First-principles data

WC run on Mg6RhPt (C2/m), neutral Mg-on-Rh antisite, 32-atom cell finished: density of states within about 0.4 eV of the Fermi level = 0.351 states/eV per atom
HSE12 run on Cs2TcCl4I2 (I4/mmm) finished: density of states within about 0.4 eV of the Fermi level = 0.502 states/eV per atom
GGA-PBEsol run on Fe6Co3Pt2Ni (P4mm), Ir substituting for Co (14-fold site), 8.33% Ir finished: density of states within about 0.4 eV of the Fermi level = 0.931 states/eV per atom, spin polarisation near the Fermi level = -52.26 %, net spin moment of the cell = 90.64 μB, largest spin moment on one atom = 2.955 μB
r2SCAN meta-GGA run on NiAs-type scandium monotelluride, Mn replacing Sc, 1 out of 18 finished: density of states within about 0.4 eV of the Fermi level = 0.694 states/eV per atom, spin polarisation near the Fermi level = -4.26 %, largest spin moment on one atom = 4.090 μB